Computed values

1. Sr$_2$CdAs$_2$ (No. 36): r2SCAN with spin–orbit coupling valence split off energy 0.22 eV, valence spin splitting 0.00 meV, valence spin splitting coefficient α 0.11 eV Å, conduction spin splitting 0.00 meV, conduction spin splitting coefficient α 0.06 eV Å
2. wurtz-kesterite Li$_2$ZnSnSe$_4$: r2SCAN with spin–orbit coupling valence split off energy 0.38 eV, valence spin splitting 0.00 meV, valence spin splitting coefficient α 0.12 eV Å, conduction spin splitting 0.00 meV
3. Ca$_3$Ga$_2$As$_4$ (No. 58): r2SCAN with spin–orbit coupling valence split off energy 0.27 eV, valence spin splitting 0.00 meV, valence spin splitting coefficient α 0.00 eV Å, conduction spin splitting 0.00 meV, conduction spin splitting coefficient α 0.00 eV Å
4. SrCa2Se3 (Immm): r2SCAN with spin–orbit coupling valence split off energy 0.40 eV, valence spin splitting 0.00 meV, valence spin splitting coefficient α 0.00 eV Å, conduction spin splitting 0.00 meV, conduction spin splitting coefficient α 0.00 eV Å
5. YIrF$_6$ (No. 148): r2SCAN with spin–orbit coupling valence split off energy 0.77 eV, valence spin splitting 0.00 meV, valence spin splitting coefficient α 0.00 eV Å, conduction spin splitting 0.00 meV, conduction spin splitting coefficient α 0.00 eV Å
6. BeGa2Te4 (I-4): r2SCAN with spin–orbit coupling valence split off energy 0.86 eV, valence spin splitting 0.00 meV, valence spin splitting coefficient α 0.16 eV Å, conduction spin splitting 0.00 meV
7. ZnBe$_3$Te$_4$ (No. 215): r2SCAN with spin–orbit coupling valence split off energy 0.90 eV, valence spin splitting 0.00 meV, conduction spin splitting 0.00 meV
8. CaHfF6 (Fm-3m): r2SCAN with spin–orbit coupling valence split off energy 0.032 eV, valence spin splitting 0.00 meV, valence spin splitting coefficient α 0.00 eV Å, conduction spin splitting 0.00 meV, conduction spin splitting coefficient α 0.00 eV Å